Computed values

Crystal  Symmetry  Case  Functional  Remark  Change in relaxed cleavage energy per chromium atom (energy of segregation from the crystal to the cleaved surface, negative means embrittlement) [eV]  Relaxed (W_sep − W_sep,pure)/W_sep,pure [%]  Relaxed cleavage energy (sum over both faces) [J m⁻²]
tantalum nitride (TaN)  P-6m2, No. 187  (10-10) cleavage through a layer of substitutional Cr on Ta sites, WC-type structure, 2.95 Cr per nm² or 1 per 4 primitive surface cells, neutral cell, cleaved between planes 1.70 Å apart, N-terminated on one side and Ta-terminated on the other  PBEsol on rescaled r2SCAN geometries  not checked against measurements; may be of another magnetic state; the clean faces are a reconstruction, which may need heat to form  -0.20  -2.2  4.10